Simulation summary

crystal  case  method  remark  electron-impact ionization rate coefficient (Maxwellian electrons, kT = 2 eV) [m³/s]  electron-impact ionization rate coefficient (Maxwellian electrons, kT = 3 eV) [m³/s]  electron-impact ionization rate coefficient (Maxwellian electrons, kT = 5 eV) [m³/s]  electron-impact ionization rate coefficient (Maxwellian electrons, kT = 10 eV) [m³/s]
gaseous AlCl2Br  name: bromodichloroaluminium  binary-encounter-Bethe (BEB) theory on G0W0 levels//ωB97X-D3(BJ)  not checked against measurements  2.3e-16  2.4e-15  1.8e-14  9.6e-14